Calculations on the reaction In-O-H* + AlMe3 → In-O-AlMe2* + CH4 (next cycle's ligand exchange; following O-H* + InMe3 → O-InMe2* + CH4 and then O-InMe2* + H2O → O-InMe(OH)* + CH4 and then O-InMe(OH)* + H2O → O-In(OH)2* + CH4; the grafted In is bonded to one O and one OH of the surface) on α-cristobalite SiO2(101) with 4.9 single silanols per nm² (1.63 nm² cell) with r2SCAN+rVV10 (remark: the starting surface has a lower form) yield a d(Al–O) of the new bond in the product of 1.74 angstrom.